Within the RPA on the volume (on r2SCAN's orbitals), Sc3SbTe in P4/nmm is found to have a volume by the RPA of 23.81 Å³ per atom.